First-principles data

Ge$_2$LaMnPd (I$\bar{4}$m2, #119), at 20 GPa / MACE-MPA-0 (machine-learned potential) (remark: without LO-TO splitting) / highest Γ-point phonon frequency 274 cm-1
Ba$_4$IPTe$_2$ (I4/mmm, #139) / PET-OMAD-S (machine-learned potential) (remark: without LO-TO splitting) / highest Γ-point phonon frequency 221 cm-1
F$_7$K$_3$Mg$_2$ (I4/mmm, #139) / r2SCAN (remark: without LO-TO splitting) / highest Γ-point phonon frequency 491 cm-1
AlGaO$_2$ (R$\bar{3}$m, #166), +2.4% strain applied along the [1$\bar{1}$00] axis / HSE06 (remark: without LO-TO splitting) / highest Γ-point phonon frequency 722 cm-1
CuCNSe (R3m), on the lattice of CuCNS / PBEsol (remark: without LO-TO splitting) / highest Γ-point phonon frequency 2251 cm-1
Mg$_2$O$_5$Zn$_3$ (I$\bar{4}$m2, #119) / PET-OMAD-S+D3(BJ) (machine-learned potential) (remark: without LO-TO splitting) / highest Γ-point phonon frequency 620 cm-1
SnCl$_2$ (stannous chloride) (C2/m, #12), under biaxial strain of +2.4% in the (100) plane / r2SCAN+rVV10 (remark: without LO-TO splitting) / highest Γ-point phonon frequency 242 cm-1
CaY2SnO6 (R3), +4.5% biaxial strain in the (10-10) plane / r2SCAN (remark: without LO-TO splitting) / highest Γ-point phonon frequency 569 cm-1
SiZn$_4$ (I4/m, #87) / HISS (remark: without LO-TO splitting) / highest Γ-point phonon frequency 184 cm-1
InS$_2$Sc (R3m, #160) / MACE-MPA-0 (machine-learned potential) (remark: without LO-TO splitting) / highest Γ-point phonon frequency 315 cm-1
Na2AcYS4 (P2/m) / HSE06 (remark: without LO-TO splitting) / highest Γ-point phonon frequency 275 cm-1
C$_2$INO (P$\bar{1}$, #2), at 8 GPa / HSE06+D3 (remark: without LO-TO splitting) / highest Γ-point phonon frequency 2375 cm-1
Nb4TiN5 (Amm2) / PBEsol (remark: without LO-TO splitting) / highest Γ-point phonon frequency 567 cm-1
Ta$_2$O$_5$ (tantalum pentoxide) (Cmmm, #65), under +3.6% shear between [100] and [010] / r2SCAN (remark: without LO-TO splitting) / highest Γ-point phonon frequency 860 cm-1
Al4NP2As (P-4m2), on the lattice of Ga4NP2As / PBEsol (remark: without LO-TO splitting) / highest Γ-point phonon frequency 502 cm-1
Bi$_2$Ga$_4$GeSe (I$\bar{4}$2m, #121) / r2SCAN (remark: without LO-TO splitting) / highest Γ-point phonon frequency 250 cm-1